- hydroxylated (-111) surface of monoclinic HfO2 with 2.3 terminal and 2.3 bridging OH groups per nm², surface Hf atom (bonded to 6 O, and to F of the adsorbate; 1.9 Å below the adsorbate-free surface's top heavy atom) beside intact adsorbed CH2F2, coverage 0.76 × 10¹⁴ cm⁻²: r2SCAN ΔSCF on r2SCAN+rVV10 geometries (remark: its lab check passed, but had no case like this; its calibration, in a metal, may not carry over; less sure for a transition metal in a compound) core-level Hf 4f7/2 binding energy (from the vacuum level of the adsorbate-free surface, calibrated to one measured line) 21.56 eV
- amorphous Al2O3 surface at a coverage of 7.2 OH per nm², Hf atom (bonded to 4 N, and to O of the surface) of intact adsorbed Hf(NEtMe)4, coverage 0.45 × 10¹⁴ cm⁻²: PBEsol ΔSCF on r2SCAN+rVV10 geometries (remark: its lab check passed, but had no case like this; one small patch, and a learned potential made the glass; the surface is metastable, as it has a lower form; its calibration, in a metal, may not carry over; at best metastable, as a reacted form is lower; less sure for a transition metal in a compound) core-level Hf 4f7/2 binding energy (from the vacuum level of the adsorbate-free surface, calibrated to one measured line) 20.56 eV